## TeSe2 (C2), sheet, 1 layer
SCAN+rVV10 results
remark: doubtful: it relaxed to a cell whose proportions differ from the given one's by over 8%
calculated bandgap: 1.76 eV

## Ru4RhAl5 (P4/mmm), (101) surface, 8.7 Å film
HSE06 results
calculated bandgap: 0.00 eV

## MnTlSbI<sub>6</sub> (11-20) (P312), thickness t = 15.0 Å
HISS results
calculated bandgap: 3.25 eV

## KFr<sub>2</sub>I<sub>3</sub> (P-3m1)
HSE06 results
calculated bandgap: 4.43 eV

## PdPtFe<sub>2</sub> (110) (P4/mmm), thickness t = 7.6 Å
HSE06 results
calculated bandgap: 0.00 eV

## PdPt2Sb2 (R-3m), (10-11) surface, 10.3 Å film
PBEsol results
calculated bandgap: 0.00 eV

## Ba2CaFeO6 (Fm-3m), (110) surface, 8.7 Å film
HSE06 results
calculated bandgap: 0.00 eV

## Al<sub>2</sub>Cu<sub>2</sub>Co (I4/mmm)
OFR2 results
calculated bandgap: 0.00 eV

## PtRh<sub>2</sub>Fe (I-4m2)
vdW-DF2 results
calculated bandgap: 0.00 eV

## CuAlNi<sub>6</sub> (C2/m)
HSE06 results
calculated bandgap: 0.00 eV

## arsenopyrite-type RhSb<sub>2</sub>
r2SCAN results
remark: doubtful: the gap is so narrow that the bands may be crossed or inverted
calculated bandgap: 0.05 eV

## In4SnTe5 (I4/mmm), (110) surface, 12.4 Å film
PBEsol results
calculated bandgap: 0.00 eV

## In<sub>3</sub>BiSe<sub>6</sub> (P2<sub>1</sub>/m)
r2SCAN+rVV10 results
calculated bandgap: 1.36 eV

## Cs4RhO4 (C2/m)
PBEsol+SOC results
calculated bandgap: 0.35 eV

## MnWTa<sub>2</sub> (110) (Fm-3m), thickness t = 11.1 Å
LDA results
calculated bandgap: 0.00 eV

## Ni<sub>2</sub>Se<sub>3</sub> (R-3c)
PBEsol+DMFT results
calculated bandgap: 0.00 eV